Calculated properties

TaVSe5 in Pm by PBE+D3(BJ) -> minimum first-shell distance around Ta 2.416 angstrom, maximum distance from Ta to its first-shell neighbors 2.595 angstrom
monoclinic TaVO₅ in Cm, No. 8 by PBEsol -> minimum first-shell distance around Ta 1.860 angstrom, maximum distance from Ta to its first-shell neighbors 2.123 angstrom